{"formula": "corundum (Al2O3)", "case": "Ga_Al–H_i center, total magnetization (μB): 0 for q = -1, 1 for q = -2", "xc": "HSE06", "offset ΔQ of the potential energy curve minima for charge states -1 and -2 [amu^½ Å]": 2.21, "max. atomic displacement, -1/-2 [angstrom]": 0.18}
{"formula": "near-interface V_O in a HfO2/SiO2/Si(001) heterostructure", "case": "interface 3, second contact of SiO2 with HfO2, 2.3 Å into a-SiO2, site coordinated by 2 Si", "xc": "HSE06", "remark": "one site in one model; includes a wider rearrangement of the stack; not converged with the cell's size; this method missed its lab check; includes rebonding", "total mass-weighted displacement, +2/0 [amu^½ Å]": 31.2}